When Lu2AgAuO4 [P2/m] (no spin) is calculated with r²SCAN+rVV10, the mass per unit volume is 9.68 g/cm^3 and the atomisation energy per atom is 5.92 eV atom⁻¹.

When Na<sub>2</sub>PdS<sub>2</sub> [Cmc2<sub>1</sub>] is calculated with HSE06, the computed min. direct gap is 2.60 eV.

We ran r2SCAN on TlBi [P4/mmm] and found that its atomic volume is 31.8 Å³ per atom.

When WReP [F-43m] is calculated with rev-vdW-DF2, the atomic volume is 16.6 Å³ per atom.